{"formula": "cleavage of the Si–N bond of the silicon nitride cluster model Si(NHSiH3)F2-NHSiH3 by HF in aqueous solution", "case": "microsolvated by 3 extra waters, 1 mol/L etchant, associative route", "xc": "r²SCAN-D4/SMD//B3LYP-D4", "remark": "this method missed its lab check; no saddle was found, so a constrained structure stands in for it", "Gibbs energy of the third transition state relative to the separated reactants (Si-N breaks, 25 °C) [kJ/mol]": 1.0}
{"formula": "the second transition state in the aqueous cleavage of the Si-F bond of Si(SiH3)3-F (a cluster model of silicon after a halogen's etch) by NH3", "case": "3 further explicit waters, etchant at 1 mol/L, associative path; at this point: Si-F breaks", "xc": "ωB97M-V/SMD//B3LYP-D4", "Si-F Wiberg bond order (bond to the leaving group)": 0.15, "intrinsic atomic orbital charge on the central Si [e]": 0.46, "intrinsic atomic orbital charge on the leaving F [e]": -0.71}
{"formula": "bare α-Al2O3(0001)", "case": "Cl atom (bonded to Al, and to Al of the surface) of intact adsorbed AlMe2Cl, coverage 0.73 per nm²", "xc": "PBEsol ΔSCF on r²SCAN+rVV10 geometries", "remark": "not checked against measurements", "core-level Cl 2p3/2 binding-energy shift (relative to Cl bonded to Al in gaseous AlMe2Cl) [eV]": -0.46}
{"formula": "clean Ge0.875Sn0.125(001)-(2×1), coherently strained to the Ge lattice constant (−1.9%)", "case": "reaction GeH4(g) → GeH3* + H* (dissociative adsorption) at the two atoms of one dimer (bare Ge and bare Ge), periodic surface cell, 2.56 nm²", "xc": "transition-state theory on r²SCAN+rVV10", "remark": "this method missed its lab check on barriers; one random arrangement of the alloy", "log10 of the rate of crossing the barrier in s⁻¹ (from the gas at 1 Torr, per free site, 300 °C)": 0.8, "log10 of the rate of crossing the barrier in s⁻¹ (from the gas at 1 Torr, per free site, 400 °C)": 1.1, "log10 of the rate of crossing the barrier in s⁻¹ (from the gas at 1 Torr, per free site, 500 °C)": 1.4, "log10 of the rate constant of crossing the barrier in s⁻¹ (from the adsorbed state, 300 °C)": 7.2, "log10 of the rate constant of crossing the barrier in s⁻¹ (from the adsorbed state, 400 °C)": 8.0, "log10 of the rate constant of crossing the barrier in s⁻¹ (from the adsorbed state, 500 °C)": 8.6}
{"formula": "the gas-phase dissociation WCp(CO)(NO) → WCp(CO) + NO", "xc": "B2GP-PLYP-D3(BJ)//ωB97X-D3(BJ)", "remark": "not checked against measurements; a ground state's spin is unsure", "bond dissociation energy at 0 K [eV]": 4.70}
{"formula": "Al(CH3)3 + TiBr4 → Al(CH3)3Br + TiBr3 reaction with all species adsorbed on Al-terminated Al3Ti(110)", "xc": "rev-vdW-DF2", "remark": "this method puts whole depositions too far uphill; the program warned about an electronic state", "reaction energy (each species adsorbed separately) [eV]": 0.50}
{"formula": "(2×1)-reconstructed Si(100) surface with each dimer atom capped by one Cl", "case": "O atom (in C4H10AlO; bonded to C and Al) of reacted AlMe2(OiPr) (split into C4H10AlClO (with Cl from the slab, with no bond to the surface) and CH3 (on Si)), surface coverage 0.85 nm⁻²", "xc": "r²SCAN ΔSCF on r²SCAN+rVV10 geometries", "remark": "its lab check passed, but had no case like this; other products may be lower", "core-level O 1s binding energy (from the vacuum level of the adsorbate-free surface, calibrated to one measured line) [eV]": 536.24}
{"formula": "initial complex of SiH(CH3)3 with Al(CH3)3 on the gas-phase ligand-exchange pathway to Si(CH3)4 + AlH(CH3)2", "case": "spin singlet", "xc": "ωB97X-D3(BJ)", "Si-H distance (bond that the reaction breaks) [Å]": 1.51, "Si-H Mayer bond order (bond that the reaction breaks)": 0.74, "Al-C distance (bond that the reaction breaks) [Å]": 1.97, "Al-C Mayer bond order (bond that the reaction breaks)": 1.04, "Si-C distance (bond that the reaction forms) [Å]": 3.63, "Si-C Mayer bond order (bond that the reaction forms)": 0.00}
{"formula": "wz-Al0.67Sc0.33N with Si and compensating vacancies on 6.25% and 2.08% of the cation lattice sites, respectively", "case": "fully relaxed, one Al28Sc16Si3N48 SQS, uniform switching through the layered hexagonal (P6_3/mmc) structure", "xc": "DFT-LDA", "remark": "the same calculation in r2SCAN+rVV10 missed its lab check; real films switch at far lower fields", "intrinsic coercive field from the path's steepest slope (forward) [MV/cm]": 10.0, "intrinsic coercive field from the path's steepest slope (backward) [MV/cm]": 12.6}
{"formula": "monoclinic Sc3OsC4", "sg": "C2/m, no. 12", "case": "relaxed using the r2SCAN functional, b the shortest axis and a the longest", "xc": "LAK + Boltzmann transport with a constant relaxation time", "remark": "the same calculation in r2SCAN missed its lab check on Hall coefficients for a constant mean free path; may not be converged; so anisotropic that a polycrystal's value can lie far from the mean", "ordinary weak-field Hall coefficient at 295 K (negative if electron-like) (averaged over directions) [×10⁻¹⁰ m³/C]": 1.91}
{"formula": "free pair of neutral krypton and rubidium atoms", "case": "lowest electronic state found, relative to the separated-atom limit", "xc": "scalar-relativistic Hartree-Fock", "remark": "not checked against measurements", "interaction energy (0.3 Å apart) [eV]": 8508.6, "interaction energy (0.35 Å apart) [eV]": 5768.6, "interaction energy (0.4 Å apart) [eV]": 3994.0, "interaction energy (0.45 Å apart) [eV]": 2877.9, "interaction energy (0.5 Å apart) [eV]": 2154.2, "interaction energy (0.6 Å apart) [eV]": 1171.1}
{"formula": "interstitial O in amorphous In-Ga oxide (In:Ga = 1:5)", "case": "at a site where it rests at charge 0 as a peroxide ion, with O bonded to Ga at 1.88 Å, In at 2.13 Å, and O bonded to Ga at 1.96 Å, Ga at 1.98 Å", "xc": "HSE06 (relaxed in HSE06)", "remark": "a learned potential made the glass; not checked against measurements, and a related check on crystals missed; one site in one model", "transition level below conduction band (0/-1) [eV]": 1.19, "transition level below conduction band (-1/-2) [eV]": 1.45, "transition level above valence band (0/-2) [eV]": 1.89, "transition level above valence band (0/-1) [eV]": 2.02, "transition level above valence band (-1/-2) [eV]": 1.76}
{"formula": "amorphous 4:1:1 indium-gallium-zinc oxide", "case": "O atom (bonded to 2 In, 1 Ga and 1 Zn; 3.52 Å from the defect) at an O vacancy holding one H (charge -1; as H on metal; the missing O was bonded to 3 In and 1 Zn; nearest metals Ga at 1.7 Å, In at 1.7 Å, In at 2.5 Å, In at 2.9 Å and Zn at 3.2 Å)", "xc": "LAK on r²SCAN geometries", "remark": "such values missed their lab check; a learned potential made the glass; metals trap two of the electrons, and in HSE06 such forms are almost never as stable as charge +1", "quadrupole coupling C_Q of ¹⁷O [MHz]": -2.08}
{"formula": "elementary step *HI → *H + *I on the Hf/N-terminated (100) surface of HfN", "xc": "optB88-vdW//rev-vdW-DF2", "remark": "the same calculation in rev-vdW-DF2 missed its lab check; probably too high; no saddle, as the path falls straight to the products; a reactant or product has no intact minimum", "energy of the proposed path's top relative to the gas-phase reactant [eV]": -0.68}
{"formula": "orthorhombic La2Zn3Ge6", "sg": "Cmcm, no. 63", "case": "r2SCAN-relaxed structure, c < a < b", "xc": "r²SCAN+SOC + Boltzmann transport with a constant mean free path", "remark": "not checked against measurements", "transverse orbital magnetoresistance Δρ/ρ (averaged over three axes, with field times mean free path at 100 T nm) [%]": 6.7, "transverse orbital magnetoresistance Δρ/ρ (averaged over three axes, with field times mean free path at 1000 T nm) [%]": 130, "longitudinal orbital magnetoresistance Δρ/ρ (averaged over three axes, with field times mean free path at 100 T nm) [%]": 2.3, "longitudinal orbital magnetoresistance Δρ/ρ (averaged over three axes, with field times mean free path at 1000 T nm) [%]": 23}
{"formula": "cubic rhodium metal", "sg": "Fm-3m, no. 225", "case": "(465)-oriented surface, vicinal to (111), no surface reconstruction", "xc": "GGA-PBEsol", "remark": "not checked against measurements", "surface energy [J/m2]": 2.69}
{"formula": "gaseous AlMe(NH2)", "case": "name: amido(methyl)aluminium", "xc": "ωB97M-V without VV10//ωB97X-D3(BJ)", "dipole moment [D]": 0.58}
{"formula": "cubic LaIrSi", "sg": "P213, no. 198", "case": "after r2SCAN structural relaxation", "xc": "LAK + Boltzmann transport with a constant mean free path", "remark": "not checked against measurements", "transverse orbital magnetoresistance Δρ/ρ (averaged over three axes, with field times mean free path at 100 T nm) [%]": 0.75, "transverse orbital magnetoresistance Δρ/ρ (averaged over three axes, with field times mean free path at 1000 T nm) [%]": 37, "longitudinal orbital magnetoresistance Δρ/ρ (averaged over three axes, with field times mean free path at 100 T nm) [%]": 0.34, "longitudinal orbital magnetoresistance Δρ/ρ (averaged over three axes, with field times mean free path at 1000 T nm) [%]": 8.7}
{"formula": "bare cobalt(0001)", "case": "bis(ethylcyclopentadienyl)ruthenium adsorbed on a full inhibitor layer of butanal (bound by butanal → C4H7O* + ½ H2; 6.1 per nm²), simulation cell cross-section 1.47 nm²", "xc": "rev-vdW-DF2//r²SCAN+rVV10", "remark": "not checked against measurements", "molecular adsorption energy (negative if bound) [eV]": -0.45}
{"formula": "SiH2I2 adsorbed on a bare InP(110) slab", "case": "adsorbed without dissociation, 0.68/nm²", "xc": "r²SCAN+rVV10", "remark": "at best metastable, as a reacted form is lower in r2SCAN+rVV10", "net Bader charge on the adsorbate [e]": 0.09, "vacuum level shift on adsorption [eV]": -0.63}
{"formula": "As substituting for one Mo atom in the outermost plane of stepped Mo(321)", "xc": "BEEF-vdW on rescaled rev-vdW-DF2 geometries", "remark": "the same calculation in rev-vdW-DF2 missed its lab check on pure metals", "substitution energy (As taken from gaseous AsH3 minus 3/2 H2, Mo returned to solid Mo) [eV]": -3.13, "segregation energy (from the like site 4.0 Å deep, negative if this site is favored) [eV]": -2.94}
{"formula": "Si–O bond-breaking step in the wet etching of SiO2 (modeled by the SiF3-OSi(OH)3 cluster) by aqueous HO2⁻ with retention of the etchant's O–O bond", "case": "microsolvated by 3 extra waters, 1 mol/L etchant, associative route", "xc": "ωB97M-V/SMD//B3LYP-D4", "remark": "this method missed its lab check; the vibrations don't confirm a saddle", "electronic energy of the fifth transition state relative to the separated reactants (H transfer) [kJ/mol]": -106.9}
{"formula": "gas-phase reaction SiH3(NEt2) + H2O → SiH2(NEt2)(OH) + H2", "xc": "transition-state theory on r²SCAN-D4//PBE0-D3(BJ)", "remark": "not checked against measurements; the barrier from the reactants' complex may be much higher", "log10 of the rate per molecule in s⁻¹ under 100 Pa of the co-reactant (200 °C)": -10.5, "log10 of the rate per molecule in s⁻¹ under 100 Pa of the co-reactant (300 °C)": -8.4, "log10 of the rate per molecule in s⁻¹ under 100 Pa of the co-reactant (400 °C)": -6.9}
{"formula": "adsorbate-free monoclinic HfO2(-111) surface", "case": "ordered monolayer of the carboxylic acid C13H26O2 (R-COOH → RCOO* + H*, R = dodecyl, H* on a surface anion), 1-molecule cell, 2.29 molecules/nm²", "xc": "rev-vdW-DF2", "remark": "this kind of calculation missed its lab check", "monolayer thickness (from the uncoated surface's top atom to the molecules', not counting H) [Å]": 7.8}